DFT results

crystal & system & method & remark & C 1s binding energy (referenced to the Fermi level, calibrated to one measured line) [eV] \\
\hline
bare (100) face of TiN & C atom (in C8H10O2Ru; bonded to 3 H and C; 5.6 Å above the adsorbate-free surface's top heavy atom) of the adsorbed product of the step Ru(dmbd)(CO)3 → Ru(dmbd)(CO)2* + CO* (dmbd = 2,3-dimethylbutadiene), 0.86 nm⁻² coverage & r²SCAN ΔSCF on r²SCAN+rVV10 geometries & its lab check passed, but had no case like this; the product may have lower forms; the hole is probably overscreened in this small cell; a charge-transfer final state, so the main line may lie higher & 285.62 \\